DFT results

According to r2SCAN, a substitutional palladium atom (Pd_Ge) in germanium (at the measured lattice, charge -2, atom: Ge with 1 Pd at 2.37 Å and 3 Ge at 2.42 to 2.49 Å, 2.4 Å from the defect) (remark: the ground state's spin is unsure) has a ground-state partial charge on germanium from Bader analysis of 0.20 e and a Ge Bader charge variation ΔQ with respect to the perfect lattice of 0.20 e.